Calculated properties

monoclinic zirconium dioxide [P21/c, no. 14], interstitial In (In_i) diffusion, path: the lowest for long-range travel within one plane, charge +3; r²SCAN (remark: not checked against measurements); migration barrier 2.18 eV
zinc telluride [F-43m, no. 216], interstitial H (H_i) diffusion, path: the lowest for long-range travel, charge -1; GGA-PBEsol (remark: not checked against measurements); migration barrier 0.85 eV
diamond-cubic germanium [Fd-3m, no. 227], interstitial Pd (Pd_i) diffusion, path: the lowest for long-range travel, charge 0; GGA-PBEsol; migration barrier 0.05 eV
zirconium [P63/mmc, no. 194], vacancy-assisted W migration, on the Zr sublattice, in a pair with one Zr vacancy; optB86b-vdW on r²SCAN geometries (remark: not checked against measurements); migration barrier within the (001) plane 0.77 eV; Em (3D), upper bound 0.97 eV; peak energy of the highest impurity–vacancy exchange step, measured from the most strongly bound impurity–vacancy pair 0.77 eV; vacancy–solute binding energy, positive for attraction 0.17 eV
molybdenum mononitride [Pnma, no. 62], vacancy-assisted Ag migration, replacing molybdenum, paired with a molybdenum vacancy, with b < c < a; RPBE on r²SCAN geometries (remark: not checked against measurements; the perfect host can distort, which makes this less sure; a structure wasn't relaxed in its final electronic state; activation energies built on it missed their lab check); migration barrier Em (∥ [010]) 2.84 eV; upper bound on Em for in-plane migration in (100) 2.89 eV; Em (3D), upper bound 3.25 eV; peak energy of the highest impurity–vacancy exchange step, measured from the most strongly bound impurity–vacancy pair 0.08 eV
ditantalum nitride [P-31m, no. 162], vacancy-assisted Co migration, on the Ta sublattice, in a pair with one Ta vacancy; optB86b-vdW on r²SCAN geometries (remark: not checked against measurements; a lower path may be missing; activation energies built on it missed their lab check); migration barrier within the (001) plane 3.07 eV; Em (3D), upper bound 3.12 eV; peak energy of the highest impurity–vacancy exchange step, measured from the most strongly bound impurity–vacancy pair 1.76 eV
Al vacancy on Al-terminated D023 Al3Zr(101), most stable bulk-truncated termination; RPBE (remark: the same calculation in r2SCAN missed its lab check on pure metals' adatoms; a lower path may exist); migration barrier perpendicular to [010] 2.39 eV; Ea of diffusion ⊥ [010], formation energy included, stoichiometric crystal at 300 °C 2.73 eV
tungsten carbide [P-6m2, no. 187], vacancy-assisted Mg migration, on the W sublattice, in a pair with one W vacancy; RPBE on r²SCAN geometries (remark: not checked against measurements; activation energies built on it missed their lab check); migration barrier within the (001) plane 3.37 eV; Em (3D), upper bound 3.89 eV; peak energy of the highest impurity–vacancy exchange step, measured from the most strongly bound impurity–vacancy pair 1.15 eV